## Fe5Si [Cmmm], gallium-for-silicon substitution, 1-in-6 replacement
PBEsol+DMFT results
largest long-lived d-shell local moment in the paramagnetic state: 1.988 Bohr magnetons
max. instantaneous d moment: 2.412 Bohr magnetons

## TiSn3NbS10 [P3m1], neutral S vacancy (site 8 of 10), 45-atom cell
r2SCAN results
D(E) averaged from about 0.4 eV below to about 0.4 eV above EF: 0.293 states/eV per atom

## SrZnGa(11-20) surface [P63/mmc], 4.5 Å thin film
PET-OMat-S (machine-learned potential) results
specific surface energy: 0.7 J m-2

## Zr3GeO8 [P-43m]
LDA results
electron effective mass m*: 2.09 m_e

## AgSbTe2 [Fd-3m], (110) surface, 15.0 Å film
r2SCAN results
average nearest-neighbor distance ⟨dNN⟩: 2.922 Å
slab thickness d between the centres of the outermost atoms: 12.21 Å
shortest interatomic distance: 2.850 Å

## kesterite-type Cu2ZnGeTe4, indium-for-copper substitution (site 1 of 2), 1-in-10 replacement
vdW-DF3-opt2 results
theoretical gap between the highest occupied and lowest unoccupied levels: 0.000 eV

## antiperovskite Mn4N [Pm-3m], hydrogen-for-nitrogen substitution, 1-in-7 replacement
PBEsol results
remark: doubtful: two programs disagree under PBEsol
total magnetization of the cell: 5.714 Bohr magnetons
maximum atom-resolved spin moment: 3.079 Bohr magnetons

## ordered CoNiSi1.5Ge2.5 [Cm], neutral antisite germanium on the silicon sublattice (site 2 of 3), 36-atom supercell
PBEsol results
D(E) averaged from about 0.4 eV below to about 0.4 eV above EF: 0.292 states/eV per atom

## CaY2HfP4 [P2/m]
TM results
D(E) averaged from about 0.4 eV below to about 0.4 eV above EF: 0.159 states/eV per atom

## Cu3SbTe4 [I-42m], neutral antisite copper on the antimony sublattice, 40-atom supercell
r2SCAN results
average outward displacement of the defect's nearest neighbors: -0.262 Å
max. displacement of host atoms: 0.262 Å

## K2MnCl6 [Fm-3m], selenium-for-chlorine substitution, 1-in-24 replacement
HSE06 results
remark: doubtful
theoretical largest gap near EF: 1.148 eV

## ordered Cd0.5Hg0.5Se0.5Te0.5 [Pmc21]
PBEsol results
cell volume per atom: 31 Å3/atom